Computed values

Within r2SCAN, the Mn-Co compound MnCo (space group Pm$\bar{3}$m, #221) is found to have a net magnetization of 2.03 μB per atom.